Relaxed structures from a DFT study of Zn substituting for Al at the Σ5 (310)[001] symmetric tilt grain boundary in L12 Al3Sc

They can include metastable forms and reference structures, such as a clean host or a free molecule. Learned potentials proposed many of the starting structures, and made any amorphous part.

A slab (Al131Sc44Zn), relaxed in r2SCAN with the first 24 atoms held:
176
Lattice="8.1732 0 0 4.0866 12.923 0 0 0 42.1" pbc="T T F"
Al 3.065 2.261 19.645
Al 7.152 2.261 19.645
Al 3.065 8.894 19.55
Al 7.152 8.894 19.55
Sc 5.108 10.706 20.662
Sc 9.195 10.706 20.662
Al 7.152 12.741 20.888
Al 11.238 12.741 20.888
Sc 5.108 3.992 20.997
Sc 9.195 3.992 20.997
Al 3.065 6.126 21.046
Al 7.152 6.126 21.046
Al 3.065 8.679 22.084
Al 7.152 8.679 22.084
Al 3.065 2.187 22.296
Al 7.152 2.187 22.296
Al 5.108 6.667 22.637
Al 9.195 6.667 22.637
Al 1.022 0.276 22.675
Al 5.108 0.276 22.675
Al 3.065 4.716 23.289
Al 7.152 4.716 23.289
Sc 7.152 11.261 23.374
Sc 11.238 11.261 23.374
Al 5.124 6.77 6.507
Al 9.18 6.769 6.507
Sc 3.065 8.937 6.642
Sc 7.152 9.027 6.674
Al 5.118 4.304 7.48
Al 9.182 4.304 7.479
Al 9.282 10.898 7.548
Al 5.026 10.896 7.551
Al 7.153 12.449 8.036
Al 3.067 6.327 8.168
Al 7.153 6.336 8.183
Zn 11.24 12.517 8.168
Sc 1.01 1.617 8.586
Sc 5.125 1.617 8.588
Al 5.107 8.281 8.777
Al 9.19 8.282 8.777
Al 3.064 3.63 9.265
Al 7.15 3.636 9.283
Al 7.153 10.049 9.418
Al 11.24 10.041 9.411
Sc 5.108 5.615 10.132
Sc 9.197 5.614 10.132
Al 5.116 11.981 10.059
Al 9.189 11.98 10.059
Al 3.066 1.011 10.587
Al 7.152 1.017 10.608
Al 3.066 7.528 10.739
Al 7.153 7.525 10.751
Al 1.025 2.967 11.275
Al 5.111 2.967 11.275
Sc 5.107 9.421 11.474
Sc 9.198 9.42 11.474
Al 3.066 4.883 12.003
Al 7.152 4.884 12.004
Al 7.153 11.373 11.992
Al 11.239 11.381 11.995
Sc 1.026 0.385 12.6
Sc 5.106 0.385 12.601
Al 5.109 6.838 12.706
Al 9.198 6.838 12.706
Al 3.066 2.326 13.248
Al 7.152 2.324 13.252
Al 3.065 8.788 13.367
Al 7.151 8.788 13.365
Sc 5.109 4.252 13.961
Sc 9.196 4.252 13.96
Al 5.109 10.739 13.978
Al 9.198 10.739 13.978
Al 3.066 6.196 14.621
Al 7.153 6.195 14.622
Al 7.153 12.673 14.572
Al 11.24 12.672 14.573
Al 1.023 1.681 15.208
Al 5.109 1.681 15.208
Sc 5.109 8.144 15.291
Sc 9.196 8.144 15.291
Al 3.066 3.628 15.895
Al 7.153 3.629 15.895
Al 7.153 10.089 15.93
Al 11.239 10.089 15.93
Sc 5.109 12.042 16.531
Sc 9.196 12.042 16.531
Al 5.109 5.564 16.606
Al 9.195 5.564 16.606
Al 3.065 1.032 17.15
Al 7.152 1.032 17.149
Al 3.065 7.458 17.228
Al 7.152 7.458 17.227
Sc 1.022 2.966 17.764
Sc 5.109 2.966 17.764
Al 5.109 9.494 17.878
Al 9.196 9.494 17.878
Al 7.153 11.413 18.507
Al 11.24 11.412 18.507
Al 3.066 4.865 18.62
Al 7.152 4.865 18.621
Al 1.022 0.453 19.177
Al 5.109 0.453 19.177
Sc 5.109 6.909 19.226
Sc 9.195 6.909 19.225
Al 1.021 2.923 23.929
Al 5.107 2.923 23.929
Al 5.109 9.308 23.864
Al 9.196 9.308 23.864
Sc 3.065 7.354 24.644
Sc 7.151 7.353 24.644
Al 3.064 0.915 24.686
Al 7.151 0.915 24.686
Al 5.107 5.429 25.287
Al 9.194 5.429 25.287
Al 5.109 11.903 25.281
Al 9.196 11.904 25.281
Al 7.152 9.945 25.919
Al 11.238 9.945 25.919
Sc 3.063 3.516 25.958
Sc 7.15 3.516 25.958
Al 1.02 1.565 26.587
Al 5.107 1.565 26.587
Al 5.108 8.012 26.575
Al 9.195 8.012 26.576
Al 3.063 6.079 27.248
Al 7.15 6.079 27.248
Sc 7.152 12.541 27.221
Sc 11.238 12.541 27.221
Al 5.107 4.146 27.904
Al 9.193 4.146 27.903
Al 5.108 10.597 27.869
Al 9.194 10.597 27.869
Al 3.064 2.208 28.544
Al 7.15 2.208 28.544
Sc 3.065 8.654 28.533
Sc 7.151 8.655 28.533
Al 1.022 0.277 29.169
Al 5.108 0.277 29.169
Al 5.107 6.727 29.18
Al 9.194 6.727 29.18
Al 7.152 11.25 29.813
Al 11.238 11.25 29.813
Sc 3.064 4.791 29.867
Sc 7.151 4.791 29.867
Al 1.022 2.849 30.499
Al 5.108 2.849 30.499
Al 5.108 9.301 30.47
Al 9.194 9.301 30.47
Sc 3.065 0.907 31.114
Sc 7.151 0.907 31.114
Al 3.064 7.376 31.181
Al 7.151 7.376 31.181
Al 5.108 11.906 31.744
Al 9.195 11.906 31.744
Al 5.108 5.422 31.834
Al 9.195 5.422 31.834
Sc 7.152 9.973 32.369
Sc 11.239 9.973 32.369
Al 3.064 3.471 32.478
Al 7.15 3.471 32.478
Al 1.022 1.52 33.117
Al 5.108 1.52 33.117
Al 5.107 8.034 33.09
Al 9.193 8.034 33.09
Sc 3.064 6.075 33.779
Sc 7.151 6.075 33.779
Al 7.151 12.476 33.857
Al 11.238 12.476 33.857
Al 5.108 4.102 34.297
Al 9.194 4.102 34.297
Al 5.11 10.725 34.255
Al 9.197 10.725 34.255
Sc 3.064 2.188 35.085
Sc 7.151 2.188 35.085
Al 1.019 0.212 35.593
Al 5.106 0.212 35.593

A slab (Al131Sc44Zn), relaxed in r2SCAN with the first 24 atoms held:
176
Lattice="8.1732 0 0 4.0866 12.923 0 0 0 42.1" pbc="T T F"
Al 3.065 2.261 19.645
Al 7.152 2.261 19.645
Al 3.065 8.894 19.55
Al 7.152 8.894 19.55
Sc 5.108 10.706 20.662
Sc 9.195 10.706 20.662
Al 7.152 12.741 20.888
Al 11.238 12.741 20.888
Sc 5.108 3.992 20.997
Sc 9.195 3.992 20.997
Al 3.065 6.126 21.046
Al 7.152 6.126 21.046
Al 3.065 8.679 22.084
Al 7.152 8.679 22.084
Al 3.065 2.187 22.296
Al 7.152 2.187 22.296
Al 5.108 6.667 22.637
Al 9.195 6.667 22.637
Al 1.022 0.276 22.675
Al 5.108 0.276 22.675
Al 3.065 4.716 23.289
Al 7.152 4.716 23.289
Sc 7.152 11.261 23.374
Sc 11.238 11.261 23.374
Al 5.109 6.75 6.489
Al 9.197 6.745 6.546
Sc 7.151 8.949 6.647
Sc 3.067 8.95 6.648
Al 5.105 4.295 7.472
Zn 9.195 4.364 7.638
Al 5.111 10.806 7.558
Al 9.197 10.82 7.559
Al 7.147 12.482 8.052
Al 11.245 12.483 8.05
Al 3.084 6.335 8.174
Al 7.137 6.334 8.173
Sc 1.024 1.631 8.624
Sc 5.11 1.635 8.604
Al 5.107 8.261 8.778
Al 9.192 8.258 8.778
Al 3.075 3.629 9.266
Al 7.139 3.63 9.266
Al 7.152 10.036 9.41
Al 11.242 10.037 9.411
Al 5.109 11.987 10.047
Al 9.195 11.986 10.048
Sc 5.109 5.612 10.129
Sc 9.196 5.617 10.131
Al 3.069 1.016 10.603
Al 7.149 1.015 10.602
Al 3.07 7.521 10.757
Al 7.15 7.521 10.757
Al 1.024 2.971 11.28
Al 5.111 2.969 11.283
Sc 5.11 9.427 11.47
Sc 9.196 9.419 11.461
Al 3.067 4.889 12.007
Al 7.152 4.889 12.007
Al 7.155 11.376 11.994
Al 11.238 11.376 11.992
Sc 1.023 0.384 12.596
Sc 5.11 0.385 12.599
Al 5.11 6.84 12.706
Al 9.197 6.845 12.715
Al 3.067 2.326 13.254
Al 7.151 2.326 13.254
Al 3.064 8.79 13.365
Al 7.153 8.79 13.365
Sc 5.109 4.257 13.966
Sc 9.196 4.253 13.958
Al 5.11 10.741 13.976
Al 9.197 10.74 13.974
Al 3.066 6.199 14.621
Al 7.154 6.198 14.621
Al 7.153 12.672 14.572
Al 11.239 12.672 14.572
Al 1.023 1.682 15.208
Al 5.109 1.682 15.209
Sc 5.109 8.146 15.29
Sc 9.196 8.148 15.293
Al 3.065 3.629 15.896
Al 7.153 3.629 15.896
Al 7.152 10.09 15.929
Al 11.24 10.09 15.93
Sc 5.109 12.042 16.53
Sc 9.196 12.042 16.532
Al 5.109 5.565 16.607
Al 9.196 5.565 16.607
Al 3.065 1.032 17.149
Al 7.152 1.032 17.149
Al 3.065 7.46 17.228
Al 7.152 7.46 17.228
Sc 1.022 2.966 17.763
Sc 5.109 2.966 17.763
Al 5.109 9.495 17.878
Al 9.196 9.495 17.877
Al 7.153 11.413 18.508
Al 11.239 11.413 18.508
Al 3.066 4.865 18.621
Al 7.153 4.865 18.62
Al 1.022 0.453 19.176
Al 5.109 0.454 19.177
Sc 5.109 6.909 19.227
Sc 9.195 6.91 19.228
Al 1.021 2.923 23.929
Al 5.107 2.923 23.929
Al 5.109 9.308 23.864
Al 9.196 9.308 23.864
Sc 3.065 7.354 24.644
Sc 7.151 7.354 24.644
Al 3.064 0.916 24.686
Al 7.151 0.916 24.686
Al 5.108 5.43 25.287
Al 9.194 5.43 25.287
Al 5.109 11.904 25.281
Al 9.196 11.904 25.281
Al 7.152 9.946 25.919
Al 11.239 9.946 25.919
Sc 3.063 3.516 25.958
Sc 7.15 3.516 25.958
Al 1.021 1.565 26.587
Al 5.107 1.565 26.587
Al 5.108 8.013 26.576
Al 9.195 8.012 26.576
Al 3.064 6.079 27.248
Al 7.15 6.079 27.248
Sc 7.152 12.541 27.221
Sc 11.239 12.541 27.221
Al 5.107 4.146 27.904
Al 9.194 4.146 27.904
Al 5.108 10.597 27.869
Al 9.194 10.597 27.869
Al 3.064 2.208 28.544
Al 7.151 2.208 28.544
Sc 3.065 8.655 28.533
Sc 7.152 8.655 28.533
Al 1.022 0.277 29.17
Al 5.109 0.277 29.169
Al 5.108 6.727 29.181
Al 9.194 6.727 29.181
Al 7.152 11.25 29.813
Al 11.239 11.25 29.813
Sc 3.064 4.791 29.867
Sc 7.151 4.791 29.867
Al 1.022 2.85 30.499
Al 5.109 2.85 30.499
Al 5.108 9.302 30.47
Al 9.195 9.302 30.47
Sc 3.065 0.908 31.115
Sc 7.152 0.908 31.115
Al 3.065 7.376 31.182
Al 7.151 7.376 31.182
Al 5.109 11.907 31.744
Al 9.195 11.907 31.744
Al 5.109 5.422 31.834
Al 9.195 5.422 31.834
Sc 7.152 9.974 32.37
Sc 11.239 9.974 32.37
Al 3.064 3.472 32.478
Al 7.151 3.472 32.478
Al 1.022 1.52 33.117
Al 5.109 1.52 33.117
Al 5.107 8.034 33.09
Al 9.194 8.034 33.09
Sc 3.064 6.076 33.779
Sc 7.151 6.076 33.779
Al 7.152 12.477 33.857
Al 11.238 12.477 33.857
Al 5.108 4.103 34.297
Al 9.195 4.103 34.297
Al 5.11 10.725 34.256
Al 9.197 10.726 34.256
Sc 3.064 2.188 35.085
Sc 7.151 2.188 35.085
Al 1.02 0.213 35.593
Al 5.106 0.213 35.593

A slab (Al131Sc44Zn), relaxed in r2SCAN with the first 24 atoms held:
176
Lattice="8.1732 0 0 4.0866 12.923 0 0 0 42.1" pbc="T T F"
Al 3.065 2.261 19.645
Al 7.152 2.261 19.645
Al 3.065 8.894 19.55
Al 7.152 8.894 19.55
Sc 5.108 10.706 20.662
Sc 9.195 10.706 20.662
Al 7.152 12.741 20.888
Al 11.238 12.741 20.888
Sc 5.108 3.992 20.997
Sc 9.195 3.992 20.997
Al 3.065 6.126 21.046
Al 7.152 6.126 21.046
Al 3.065 8.679 22.084
Al 7.152 8.679 22.084
Al 3.065 2.187 22.296
Al 7.152 2.187 22.296
Al 5.108 6.667 22.637
Al 9.195 6.667 22.637
Al 1.022 0.276 22.675
Al 5.108 0.276 22.675
Al 3.065 4.716 23.289
Al 7.152 4.716 23.289
Sc 7.152 11.261 23.374
Sc 11.238 11.261 23.374
Al 5.109 6.751 6.511
Al 9.193 6.752 6.51
Sc 3.064 8.941 6.673
Sc 7.151 8.953 6.673
Al 5.103 4.291 7.484
Al 9.196 4.292 7.486
Al 5.093 10.777 7.63
Al 9.213 10.777 7.628
Al 7.152 12.461 8.045
Al 11.239 12.464 8.06
Al 3.066 6.3 8.173
Al 7.153 6.314 8.18
Sc 1.02 1.624 8.605
Sc 5.115 1.624 8.605
Al 5.093 8.245 8.795
Al 9.202 8.245 8.794
Al 3.063 3.628 9.286
Al 7.15 3.632 9.285
Al 7.153 10.032 9.43
Zn 11.24 10.046 9.435
Sc 5.108 5.607 10.14
Sc 9.196 5.607 10.14
Al 5.106 11.988 10.063
Al 9.198 11.987 10.063
Al 3.066 1.007 10.603
Al 7.152 1.016 10.611
Al 3.066 7.535 10.723
Al 7.153 7.516 10.757
Al 1.023 2.966 11.289
Al 5.112 2.965 11.289
Sc 5.112 9.42 11.466
Sc 9.193 9.421 11.466
Al 3.066 4.884 12.009
Al 7.152 4.883 12.012
Al 7.153 11.373 11.999
Al 11.24 11.373 11.969
Sc 1.023 0.383 12.604
Sc 5.109 0.383 12.604
Al 5.108 6.84 12.708
Al 9.198 6.84 12.708
Al 3.066 2.325 13.254
Al 7.153 2.324 13.258
Al 3.065 8.788 13.358
Al 7.151 8.788 13.365
Sc 5.108 4.253 13.966
Sc 9.197 4.253 13.966
Al 5.107 10.736 13.972
Al 9.2 10.735 13.973
Al 3.066 6.197 14.624
Al 7.153 6.196 14.622
Al 7.153 12.671 14.573
Al 11.24 12.67 14.57
Al 1.024 1.681 15.211
Al 5.108 1.681 15.211
Sc 5.109 8.144 15.291
Sc 9.197 8.145 15.291
Al 3.066 3.627 15.898
Al 7.153 3.629 15.898
Al 7.153 10.088 15.928
Al 11.239 10.087 15.928
Sc 5.108 12.041 16.528
Sc 9.197 12.041 16.528
Al 5.109 5.565 16.609
Al 9.195 5.565 16.608
Al 7.152 1.032 17.149
Al 3.065 1.031 17.15
Al 3.065 7.459 17.228
Al 7.152 7.458 17.228
Sc 1.022 2.965 17.765
Sc 5.109 2.965 17.765
Al 5.109 9.494 17.877
Al 9.196 9.494 17.877
Al 7.153 11.413 18.506
Al 11.239 11.412 18.506
Al 3.066 4.865 18.621
Al 7.153 4.865 18.622
Al 1.022 0.452 19.176
Al 5.109 0.452 19.176
Sc 5.109 6.91 19.226
Sc 9.195 6.909 19.227
Al 1.021 2.923 23.929
Al 5.107 2.923 23.929
Al 5.109 9.308 23.864
Al 9.196 9.308 23.864
Sc 3.065 7.354 24.644
Sc 7.151 7.354 24.644
Al 3.064 0.915 24.686
Al 7.151 0.915 24.686
Al 5.107 5.429 25.287
Al 9.194 5.429 25.287
Al 5.109 11.904 25.281
Al 9.196 11.904 25.281
Al 7.152 9.945 25.919
Al 11.239 9.945 25.919
Sc 3.063 3.516 25.958
Sc 7.15 3.516 25.958
Al 1.02 1.565 26.587
Al 5.107 1.565 26.587
Al 5.108 8.012 26.575
Al 9.195 8.012 26.575
Al 3.063 6.079 27.248
Al 7.15 6.079 27.248
Sc 7.152 12.541 27.221
Sc 11.238 12.541 27.221
Al 5.107 4.146 27.903
Al 9.193 4.146 27.904
Al 5.108 10.597 27.869
Al 9.194 10.597 27.869
Al 3.064 2.208 28.544
Al 7.15 2.208 28.544
Sc 3.065 8.654 28.533
Sc 7.151 8.655 28.533
Al 1.022 0.277 29.169
Al 5.108 0.276 29.169
Al 5.107 6.727 29.18
Al 9.194 6.727 29.18
Al 7.152 11.25 29.813
Al 11.238 11.25 29.812
Sc 3.064 4.791 29.866
Sc 7.151 4.791 29.866
Al 1.022 2.849 30.499
Al 5.109 2.849 30.499
Al 5.108 9.301 30.47
Al 9.194 9.301 30.47
Sc 3.065 0.907 31.114
Sc 7.151 0.907 31.114
Al 3.064 7.376 31.181
Al 7.151 7.376 31.181
Al 5.108 11.906 31.743
Al 9.195 11.906 31.743
Al 5.108 5.421 31.834
Al 9.195 5.421 31.834
Sc 7.152 9.973 32.369
Sc 11.239 9.973 32.369
Al 3.064 3.471 32.478
Al 7.15 3.471 32.478
Al 1.022 1.519 33.117
Al 5.108 1.52 33.117
Al 5.107 8.034 33.09
Al 9.193 8.034 33.09
Sc 3.064 6.075 33.779
Sc 7.151 6.075 33.779
Al 7.151 12.476 33.857
Al 11.238 12.476 33.857
Al 5.108 4.101 34.296
Al 9.194 4.101 34.296
Al 5.11 10.724 34.255
Al 9.197 10.725 34.255
Sc 3.064 2.187 35.084
Sc 7.151 2.187 35.084
Al 1.02 0.212 35.593
Al 5.106 0.212 35.593

A slab (Al131Sc44Zn), relaxed in r2SCAN with the first 24 atoms held:
176
Lattice="8.1732 0 0 4.0866 12.923 0 0 0 42.1" pbc="T T F"
Al 3.065 2.261 19.645
Al 7.152 2.261 19.645
Al 3.065 8.894 19.55
Al 7.152 8.894 19.55
Sc 5.108 10.706 20.662
Sc 9.195 10.706 20.662
Al 7.152 12.741 20.888
Al 11.238 12.741 20.888
Sc 5.108 3.992 20.997
Sc 9.195 3.992 20.997
Al 3.065 6.126 21.046
Al 7.152 6.126 21.046
Al 3.065 8.679 22.084
Al 7.152 8.679 22.084
Al 3.065 2.187 22.296
Al 7.152 2.187 22.296
Al 5.108 6.667 22.637
Al 9.195 6.667 22.637
Al 1.022 0.276 22.675
Al 5.108 0.276 22.675
Al 3.065 4.716 23.289
Al 7.152 4.716 23.289
Sc 7.152 11.261 23.374
Sc 11.238 11.261 23.374
Al 5.108 6.75 6.494
Al 9.195 6.75 6.495
Sc 3.065 8.952 6.647
Sc 7.151 8.952 6.647
Al 5.105 4.301 7.476
Al 9.191 4.301 7.476
Al 5.11 10.807 7.56
Al 9.197 10.808 7.559
Al 7.152 12.478 8.047
Al 11.239 12.478 8.047
Al 3.066 6.316 8.169
Al 7.153 6.316 8.169
Sc 1.024 1.638 8.607
Sc 5.111 1.638 8.607
Al 5.105 8.257 8.775
Al 9.192 8.257 8.775
Al 3.063 3.639 9.277
Al 7.15 3.639 9.277
Al 7.153 10.037 9.412
Al 11.24 10.037 9.412
Al 5.109 11.981 10.047
Al 9.196 11.981 10.046
Sc 5.109 5.611 10.134
Sc 9.195 5.611 10.134
Al 3.066 1.012 10.6
Al 7.152 1.012 10.6
Al 3.066 7.519 10.752
Al 7.153 7.519 10.752
Al 1.024 2.969 11.285
Al 5.111 2.969 11.285
Sc 5.109 9.42 11.468
Sc 9.196 9.42 11.468
Al 3.066 4.885 12.008
Al 7.153 4.885 12.008
Al 7.153 11.374 11.992
Al 11.24 11.374 11.992
Sc 1.023 0.382 12.596
Sc 5.11 0.382 12.596
Al 5.11 6.838 12.707
Al 9.196 6.838 12.707
Al 3.066 2.324 13.254
Al 7.153 2.324 13.254
Al 3.065 8.787 13.364
Al 7.151 8.787 13.364
Sc 5.109 4.253 13.965
Sc 9.196 4.253 13.965
Al 5.11 10.739 13.975
Al 9.197 10.739 13.975
Al 3.067 6.196 14.622
Al 7.153 6.196 14.622
Al 7.153 12.67 14.571
Al 11.24 12.67 14.571
Al 1.022 1.68 15.209
Al 5.109 1.68 15.209
Sc 5.109 8.145 15.291
Sc 9.196 8.145 15.291
Al 3.066 3.627 15.897
Al 7.153 3.627 15.897
Al 7.153 10.089 15.929
Al 11.239 10.089 15.929
Sc 5.109 12.041 16.53
Sc 9.196 12.041 16.53
Al 5.109 5.564 16.607
Al 9.196 5.564 16.607
Al 3.065 1.031 17.149
Al 7.152 1.031 17.149
Al 3.065 7.459 17.228
Al 7.152 7.459 17.228
Sc 1.022 2.965 17.763
Sc 5.109 2.965 17.763
Al 5.109 9.494 17.878
Al 9.196 9.494 17.878
Al 7.153 11.413 18.507
Al 11.239 11.413 18.507
Al 3.066 4.864 18.621
Al 7.153 4.864 18.621
Al 1.022 0.453 19.177
Al 5.109 0.453 19.177
Sc 5.109 6.909 19.226
Sc 9.195 6.908 19.226
Al 1.021 2.923 23.929
Al 5.107 2.923 23.929
Al 5.109 9.308 23.865
Al 9.196 9.308 23.865
Sc 3.064 7.354 24.645
Sc 7.152 7.354 24.645
Al 3.063 0.914 24.686
Al 7.151 0.915 24.686
Al 5.108 5.43 25.286
Al 9.194 5.43 25.288
Al 5.109 11.902 25.282
Al 9.195 11.902 25.282
Al 7.152 9.945 25.921
Al 11.238 9.945 25.921
Sc 3.064 3.516 25.956
Sc 7.149 3.516 25.956
Al 1.02 1.563 26.585
Al 5.107 1.563 26.585
Al 5.108 8.014 26.578
Al 9.195 8.013 26.579
Al 3.063 6.08 27.25
Al 7.151 6.08 27.25
Sc 7.152 12.539 27.221
Sc 11.238 12.539 27.221
Al 5.107 4.148 27.902
Al 9.193 4.144 27.899
Al 5.107 10.597 27.873
Al 9.194 10.595 27.871
Al 3.063 2.207 28.539
Al 7.151 2.206 28.539
Sc 3.065 8.653 28.539
Sc 7.151 8.653 28.539
Al 1.022 0.275 29.165
Al 5.108 0.276 29.169
Al 5.108 6.728 29.191
Al 9.194 6.729 29.191
Al 7.15 11.248 29.818
Al 11.24 11.248 29.818
Sc 3.065 4.791 29.86
Sc 7.15 4.791 29.86
Al 1.022 2.848 30.486
Al 5.108 2.854 30.503
Al 5.108 9.297 30.482
Al 9.194 9.298 30.479
Sc 3.065 0.908 31.108
Sc 7.151 0.908 31.108
Al 3.066 7.374 31.194
Al 7.149 7.373 31.194
Al 5.108 11.91 31.747
Al 9.194 11.912 31.749
Al 5.108 5.426 31.841
Al 9.194 5.426 31.83
Sc 7.152 9.976 32.382
Sc 11.237 9.977 32.381
Al 3.064 3.474 32.471
Al 7.151 3.474 32.471
Al 1.022 1.521 33.108
Al 5.108 1.535 33.117
Al 5.106 8.025 33.114
Al 9.194 8.026 33.091
Sc 3.041 6.051 33.797
Sc 7.173 6.052 33.799
Al 7.151 12.494 33.861
Al 11.237 12.494 33.862
Zn 9.194 4.078 34.189
Al 5.108 4.101 34.282
Al 5.109 10.742 34.261
Al 9.196 10.751 34.265
Sc 3.029 2.231 35.083
Sc 7.186 2.231 35.082
Al 1.019 0.232 35.593
Al 5.105 0.259 35.595

A slab (Al131Sc44Zn), relaxed in r2SCAN with the first 24 atoms held:
176
Lattice="8.1732 0 0 4.0866 12.923 0 0 0 42.1" pbc="T T F"
Al 3.065 2.261 19.645
Al 7.152 2.261 19.645
Al 3.065 8.894 19.55
Al 7.152 8.894 19.55
Sc 5.108 10.706 20.662
Sc 9.195 10.706 20.662
Al 7.152 12.741 20.888
Al 11.238 12.741 20.888
Sc 5.108 3.992 20.997
Sc 9.195 3.992 20.997
Al 3.065 6.126 21.046
Al 7.152 6.126 21.046
Al 3.065 8.679 22.084
Al 7.152 8.679 22.084
Al 3.065 2.187 22.296
Al 7.152 2.187 22.296
Al 5.108 6.667 22.637
Al 9.195 6.667 22.637
Al 1.022 0.276 22.675
Al 5.108 0.276 22.675
Al 3.065 4.716 23.289
Al 7.152 4.716 23.289
Sc 7.152 11.261 23.374
Sc 11.238 11.261 23.374
Al 5.108 6.744 6.511
Al 9.196 6.778 6.548
Sc 3.078 8.944 6.663
Sc 7.139 8.943 6.662
Al 5.106 4.296 7.486
Al 9.194 4.301 7.482
Al 5.111 10.815 7.558
Al 9.196 10.725 7.652
Al 7.162 12.466 8.044
Al 11.23 12.465 8.043
Al 3.068 6.318 8.182
Al 7.151 6.319 8.182
Sc 1.023 1.629 8.6
Sc 5.111 1.639 8.609
Zn 9.191 8.221 8.825
Al 5.105 8.258 8.782
Al 3.062 3.636 9.282
Al 7.151 3.637 9.282
Al 7.138 10.026 9.419
Al 11.256 10.027 9.42
Al 5.109 11.977 10.046
Sc 5.109 5.609 10.14
Sc 9.195 5.61 10.131
Al 9.195 11.997 10.059
Al 3.064 1.012 10.601
Al 7.155 1.012 10.603
Al 3.064 7.521 10.744
Al 7.155 7.521 10.745
Al 1.024 2.968 11.284
Al 5.112 2.968 11.289
Sc 5.109 9.418 11.477
Sc 9.196 9.427 11.454
Al 3.064 4.885 12.008
Al 7.154 4.885 12.008
Al 7.152 11.375 11.993
Al 11.24 11.375 11.992
Sc 1.023 0.383 12.6
Sc 5.109 0.384 12.599
Al 5.11 6.837 12.707
Al 9.197 6.841 12.705
Al 3.066 2.325 13.255
Al 7.153 2.325 13.255
Al 3.06 8.788 13.361
Al 7.156 8.788 13.361
Sc 5.109 4.255 13.965
Sc 9.196 4.253 13.964
Al 5.11 10.738 13.976
Al 9.197 10.738 13.972
Al 3.065 6.197 14.623
Al 7.154 6.197 14.623
Al 7.153 12.672 14.571
Al 11.239 12.672 14.572
Al 1.022 1.681 15.209
Al 5.109 1.681 15.209
Sc 5.109 8.145 15.289
Sc 9.196 8.145 15.29
Al 3.066 3.629 15.898
Al 7.153 3.629 15.898
Al 7.153 10.089 15.928
Al 11.239 10.089 15.928
Sc 5.109 12.042 16.53
Sc 9.196 12.042 16.53
Al 5.109 5.565 16.607
Al 9.195 5.565 16.608
Al 3.065 1.032 17.15
Al 7.152 1.032 17.15
Al 3.065 7.459 17.227
Al 7.152 7.459 17.227
Sc 1.022 2.965 17.764
Sc 5.109 2.966 17.764
Al 5.109 9.494 17.877
Al 9.196 9.494 17.877
Al 7.153 11.413 18.507
Al 11.239 11.413 18.507
Al 3.065 4.865 18.621
Al 7.153 4.865 18.621
Al 1.022 0.453 19.177
Al 5.109 0.453 19.176
Sc 5.109 6.909 19.226
Sc 9.195 6.91 19.227
Al 1.021 2.923 23.929
Al 5.107 2.923 23.929
Al 5.109 9.308 23.864
Al 9.196 9.308 23.864
Sc 3.065 7.354 24.644
Sc 7.151 7.354 24.644
Al 3.064 0.915 24.686
Al 7.151 0.916 24.686
Al 5.108 5.429 25.287
Al 9.194 5.429 25.287
Al 5.109 11.904 25.281
Al 9.196 11.904 25.281
Al 7.152 9.946 25.919
Al 11.239 9.946 25.919
Sc 3.063 3.516 25.958
Sc 7.15 3.516 25.958
Al 1.021 1.565 26.587
Al 5.107 1.565 26.587
Al 5.108 8.012 26.575
Al 9.195 8.012 26.576
Al 3.063 6.079 27.248
Al 7.15 6.079 27.248
Sc 7.152 12.541 27.221
Sc 11.238 12.541 27.221
Al 5.107 4.146 27.904
Al 9.193 4.146 27.904
Al 5.108 10.597 27.869
Al 9.194 10.597 27.869
Al 3.064 2.208 28.544
Al 7.15 2.208 28.544
Sc 3.065 8.655 28.533
Sc 7.151 8.655 28.533
Al 1.022 0.277 29.169
Al 5.109 0.277 29.169
Al 5.108 6.727 29.18
Al 9.194 6.727 29.18
Al 7.152 11.25 29.813
Al 11.239 11.25 29.813
Sc 3.064 4.791 29.867
Sc 7.151 4.791 29.867
Al 1.022 2.85 30.499
Al 5.109 2.85 30.499
Al 5.108 9.301 30.47
Al 9.194 9.301 30.47
Sc 3.065 0.907 31.114
Sc 7.152 0.907 31.114
Al 3.065 7.376 31.181
Al 7.151 7.376 31.181
Al 5.109 11.907 31.744
Al 9.195 11.907 31.744
Al 5.108 5.422 31.834
Al 9.195 5.422 31.834
Sc 7.152 9.973 32.37
Sc 11.239 9.973 32.369
Al 3.064 3.471 32.478
Al 7.151 3.471 32.478
Al 1.022 1.52 33.117
Al 5.108 1.52 33.117
Al 5.107 8.034 33.09
Al 9.194 8.034 33.09
Sc 3.064 6.075 33.779
Sc 7.151 6.075 33.779
Al 7.152 12.476 33.857
Al 11.238 12.476 33.857
Al 5.108 4.102 34.297
Al 9.194 4.102 34.297
Al 5.11 10.725 34.255
Al 9.197 10.725 34.255
Sc 3.064 2.188 35.085
Sc 7.151 2.188 35.085
Al 1.02 0.213 35.593
Al 5.106 0.212 35.593
